DFT results

PET-OMat-S (machine-learned potential) predicts that Au1 Hf3 in No. 123 has an average volume per atom of 20.9 A^3/atom.

optPBE-vdW predicts that Bi2 Cl1 I1 Se2 in No. 156 (periodic 1/1 multilayer) has a Voigt–Reuss–Hill shear modulus of 10.42 GPa, an isotropic Young's modulus in the Voigt–Reuss–Hill (VRH) scheme of 26.54 GPa, a maximum zone-centre vibrational frequency of the computational cell of 187.4 cm-1 and a Poisson's ratio (Voigt–Reuss–Hill average) of 0.274.

AM05 gives Cs2 Pd1 Sb2 in No. 63 (remark: doubtful: it includes the strain energy of another functional's geometry) an E_form of -0.56 eV per atom.

PET-OMAD-S (machine-learned potential) predicts that Al1 Ga1 In2 Ta2 Zr2 in No. 99 (periodic 1/1 multilayer) has a bulk modulus K of 125 GPa.

r²SCAN predicts that Ga1 Hf2 In1 Ta2 in No. 13 (periodic 2/2 multilayer) has a crystal density of 13.00 g/cm³, a mean distance to the closest neighbouring atom of 2.875 angstrom, an a-axis lattice constant of 7.565 angstrom, a unit-cell edge length b of 6.411 angstrom, a c-axis length of 10.23 angstrom and a conventional-cell β of 111.6 °.

r²SCAN predicts that NaLiB2C2 in P-3m1 (1 + 1 superlattice) has an average volume per atom of 8.5 A^3/atom.

MACE-MPA-0 (machine-learned potential) predicts that SrMgO4 in C2 has an average volume per atom of 12.7 A^3/atom.

PET-MAD-S 1.6 (machine-learned potential) gives Ru3 Ti4 W1 in No. 123 an elastic stiffness coefficient c44 of 66.33 GPa, a Poisson's ratio (Voigt–Reuss–Hill average) of 0.286, a polycrystalline longitudinal sound velocity of 5.462 km s⁻¹, a polycrystalline transverse sound velocity of 2.993 km s⁻¹ and a Debye temperature from elastic constants of 403.8 K.